Simulation summary

When V(Se)^{0} (site 2 of 3) in HgZn5S3Se3 (#6) (24-atom simulation cell) is calculated with r2SCAN meta-GGA, the average nearest-neighbor outward relaxation at the defect site is -0.244 Å and the maximum host-atom displacement is 0.676 Å.
When the (100) facet of Fe2Ni5 (#15) (film 10.9 angstroms in thickness) is calculated with HSE06 hybrid DFT, the work function φ is 4.06 eV.